Computed values

tetragonal Mg6Zn5In2Sb2O18F2 (space group I-4, #82) | r²SCAN+U, scaled to measurement | E_em(Mn²⁺) from r²SCAN+U 2.38 eV
Sr3MgTa2O9 (space group P21/c), ion: Mn2+ | r²SCAN+U, scaled to measurement | E_em(Mn²⁺) from r²SCAN+U 1.55 eV